Sr₅Ti₄O₁₃ in the Ruddlesden-Popper structure with aluminum and niobium dopants on titanium sites (1 Al and 1 Nb in 2 formula units), most stable ordering found, fully relaxed to zero stress, space group C2, a ≤ b in the undistorted Ruddlesden-Popper cell
functional: PBEsol on r2SCAN+rVV10 geometries
remark: not checked against measurements
mean Born effective charge of Sr along a: 2.49 e
mean Born effective charge of Sr along b: 2.49 e
mean Born effective charge of Sr along c: 2.64 e
mean Born effective charge of Ti along a: 7.12 e
mean Born effective charge of Ti along b: 7.12 e
mean Born effective charge of Ti along c: 5.84 e

Rh in Fm3̄m, randomly distributed substitutional I on Rh sites, c = 5.8/100 per lattice site, no phonons, direction-averaged
functional: r2SCAN + Kubo-Greenwood on PBEsol geometries
residual resistivity: 25.1 μΩ cm
residual resistivity per defect concentration: 4.4 μΩ cm per % of sites

α-cristobalite SiO₂ (101) with a trimethylsiloxy grafting density of 2.4 nm⁻² and a surface OH density of 2.4 nm⁻², S atom (in F3S; bonded to 3 F, and to C of the surface) of reacted SF4 (split into CH3F3S (with CH3 from the slab, with no bond to the surface) and F (on Si)), coverage 0.61 × 10¹⁴ cm⁻²
functional: r2SCAN ΔSCF on r2SCAN+rVV10 geometries
remark: its lab check passed, but had no case like this; one of several forms of this termination; other products may be lower
core-level S 2p3/2 binding energy (from the vacuum level of the adsorbate-free surface, calibrated to one measured line): 173.34 eV

GaN, pair made of a substitutional oxygen impurity at the nitrogen site and a gallium vacancy defect, total magnetic moment 2 μB for q = 0 and 1 μB for q = -1
functional: DFT (r2SCAN)
remark: the spin is unsure; this method missed its lab check
transition level above valence band (0/-1): 0.98 eV
transition level below conduction band (0/-1): 1.38 eV